Computed values

With r2SCAN, we obtain for FeCo₆Ga₅ in Cmmm a density of 9.01 g/cm³, an energy above competing phases of 20 meV/atom, a cohesive energy of 4.12 eV/atom and a states at Fermi level of 0.31 per eV per atom.
Calculations on HfSnO4 in Cmmm (temperature: 300, grain: 20) with Boltzmann equation in r2SCAN yield a mean lattice thermal conductivity at 300 K by the Boltzmann equation in r2SCAN of 31.58 W/(m K), a lattice thermal conductivity in its worst direction at 300 K by the Boltzmann equation in r2SCAN of 24.11 W/(m K), a ratio of the best direction's lattice thermal conductivity to the worst's at 300 K by the Boltzmann equation in r2SCAN of 1.86, a mean width of the phonons, as a share of their frequency, at 300 K by the Boltzmann equation in r2SCAN of 1.04 %, a share of the lattice thermal conductivity that is tunnelling between modes at 300 K by the Boltzmann equation in r2SCAN of 1.05 % and a mean lattice thermal conductivity in r2SCAN at 300 K in grains of 20 nm of 9.5 W/(m K).
As measured, NaNbO3 (perovskite, Pbcm) has a band gap of 3.3 eV. With DD-r2SCANH with spin-orbit coupling, we obtain for N-phase NaNbO₃ a calculated band gap of 4.97 eV.
Calculations on NaScSi in P4/nmm with r2SCAN yield a shear modulus of 14 GPa and a Young's modulus of 37 GPa.
Calculations on CsHg2Cl5 in P21/m with r2SCAN+rVV10 yield a change of the mean refractive index with pressure of 47.03 10⁻³ per GPa, a largest stress-optic coefficient of 59.2 per TPa, a largest acousto-optic figure of merit for longitudinal sound of 141.61 10⁻¹⁵ s³/kg and a largest Brillouin figure n⁷p²/ρv of 899.7 10⁻⁹ m² s/kg.
Calculations on HgCd5O6 in C2/m with HSE06 yield a calculated band gap of 0.26 eV.
Calculations on CaMg3Ti4O12 in R3 with r2SCAN yield a net magnetic moment of 0.00 μB per atom.
With r2SCAN, we obtain for the (10-1) surface of Cu2GaAlO4 in C2/m a surface energy of 0.96 J/m².